Simulation summary

amorphous SiO2 with 1.4 free OH per nm², etch step (*O)2SiF2 + HF(g) + H2O(g) → (*O)SiF3 + *OH + H2O(g) (HF breaking the Si-O back bond, with H2O as the proton's relay; once the site has reacted with 1 HF), at the Si that starts bonded to F at 1.58, F at 1.58, O at 1.59 and O at 1.60 Å, whose 1.60 Å bond breaks, 1.45 nm² cell by r²SCAN+rVV10 (remark: this method missed its lab check on barriers; a higher saddle may lie on the way; one patch of a glass that a learned potential made; one site of one small amorphous model; the saddle covers only a later part of the step; the saddle may be that of another motion; the surface is metastable, as it has a lower form) -> activation barrier (from the adsorbed state) 0.46 eV, transition-state energy (relative to the separated reactants) -0.78 eV